Simulation summary

According to GGA-PBEsol, InGa3AlSb5 in Cm has a lowest zone-center optical phonon frequency (negative if imaginary) of 38.90 cm-1.

At the rVV10 level, ordered InSbSe1.5Te1.5 in No. 12 shows a lowest zone-center optical phonon frequency (negative if imaginary) of -38.70 cm-1.

At the EAM (force field) level, WPt5 in No. 65 shows a lowest zone-center optical phonon frequency (negative if imaginary) of 77.71 cm-1.

According to PET-OMat-S (machine-learned potential), Na3Ba3AsSb2 in No. 189 has a lowest zone-center optical phonon frequency (negative if imaginary) of 65.30 cm-1.

At the SevenNet-0 (machine-learned potential) level, Ca3Cu2O5 in No. 71 shows a lowest zone-center optical phonon frequency (negative if imaginary) of 70.91 cm-1.

According to PET-MAD-S 1.6 (machine-learned potential), YH2Cl in No. 191 has a lowest zone-center optical phonon frequency (negative if imaginary) of -102.8 cm-1.

At the DFT-LDA level, ordered BiSbS0.5Te2.5 in No. 8 shows a lowest zone-center optical phonon frequency (negative if imaginary) of 36.65 cm-1.

At the PET-OMat-S (machine-learned potential) level, Mg2YPd in No. 63 shows a lowest zone-center optical phonon frequency (negative if imaginary) of 70.08 cm-1.